First-principles data

compound	space group	case	method	remark	defect pairing energy (negative when pairing is favourable) [eV]
Rh6Sn6SbS5	P1, #1	widely separated impurity pair	mBEEF	doubtful: it includes the strain energy of another functional's geometry	-0.155